Computed values

harmonic transition-state theory on r²SCAN+rVV10//rev-vdW-DF2 predicts that the elementary step CH₃OH* + Cl* ⟶ CH₃O* + HCl* on Cl-precovered Mo(110) at 8.9 Cl per nm² (1.12 nm² of surface per periodic cell) (remark: the same calculation in rev-vdW-DF2 missed its lab check on clean surfaces' barriers; the layer rearranges into a higher form than its reference, and a lower one may exist; the saddle has no imaginary mode on a rigid slab) has a base-10 logarithm of the per-site reverse rate constant in s⁻¹ at 300 °C and unit coverages of 3.5.

harmonic transition-state theory on optB88-vdW//rev-vdW-DF2 predicts that the reaction Ru(C6H6)(chd)* → Ru(cyclo[CCHCHCHCHCH])(chd)* + H* on Ru(0001) (chd: 1,3-cyclohexadiene) (remark: the same calculation in rev-vdW-DF2 missed its lab check on barriers; an adsorbate's ring lies on the surface, and has nearly left its metal) has a base-10 logarithm of the per-site reverse rate constant in s⁻¹ at 300 °C and unit coverages of -14.0.

harmonic transition-state theory on optB88-vdW//rev-vdW-DF2 gives the reaction Si₂H₆* → SiH₃SiH₂* + H* on Ru/Si-terminated CsCl-type RuSi(110) with 2.1 trimethylenemethane (tmm) per nm² preadsorbed (0.97 nm² cell, tmm: trimethylenemethane) (remark: the same calculation in rev-vdW-DF2 missed its lab check on clean surfaces' barriers; a bond is so stretched that an adsorbate may be little more than its pieces) a base-10 logarithm of the per-site reverse rate constant in s⁻¹ at 300 °C and unit coverages of 6.2.

harmonic transition-state theory on optB88-vdW//rev-vdW-DF2 predicts that the reaction SiH3Cl* → SiH2Cl* + H* on Si-terminated MnP-type RhSi(011) (axes b < a < c) precovered with 4.4 PF3 per nm² (1.58 nm² of surface per periodic cell) (remark: the same calculation in rev-vdW-DF2 missed its lab check on clean surfaces' barriers) has a base-10 logarithm of the per-site reverse rate constant in s⁻¹ at 300 °C and unit coverages of 7.6.

harmonic transition-state theory on r²SCAN+rVV10//rev-vdW-DF2 predicts that the reaction Al(CH3CH(CH2)CH3)3* + ZrI4* → Al(CH3CH(CH2)CH3)3I* + ZrI3* on Al-terminated D023-ZrAl3(110) (remark: the same calculation in rev-vdW-DF2 missed its lab check on barriers; an adsorbate has partly split; only an estimate, as no saddle converged; a reactant or product has no intact minimum) has a base-10 logarithm of the per-site reverse rate constant in s⁻¹ at 300 °C and unit coverages of 5.3.

harmonic transition-state theory on rev-vdW-DF2 gives the surface reaction SiI₃N(C(CH₃)(NCH₃))(CH₃)(ads) → SiI₂N(C(CH₃)(NCH₃))(CH₃)(ads) + I(ads) on CoSi₂(110) (Co/Si termination) (remark: this method missed its lab check on barriers; the saddle has no imaginary mode on a rigid slab; DFT didn't follow the whole path) a base-10 logarithm of the per-site reverse rate constant in s⁻¹ at 300 °C and unit coverages of -8.0 and a log10 γ at 300 °C, γ = reaction probability per gas-surface collision of -0.6.

harmonic transition-state theory on RPBE//rev-vdW-DF2 predicts that SiCl₄* → SiCl₃* + Cl* on Rh(100) (remark: the saddle is mainly another motion than the bond's breaking; further bonds break past the saddle) has a base-10 logarithm of the per-site reverse rate constant in s⁻¹ at 300 °C and unit coverages of -5.0 and a log10 γ at 300 °C, γ = reaction probability per gas-surface collision of -11.2.

harmonic transition-state theory on r²SCAN+rVV10//rev-vdW-DF2 predicts that the transfer of one nitrogen atom from adsorbed MoN(PF₃)₃ to the Mo/N-terminated β-Mo₂N(001) surface to leave adsorbed Mo(PF₃)₃ (remark: the same calculation in rev-vdW-DF2 missed its lab check on barriers) has a base-10 logarithm of the per-site reverse rate constant in s⁻¹ at 300 °C and unit coverages of 8.9.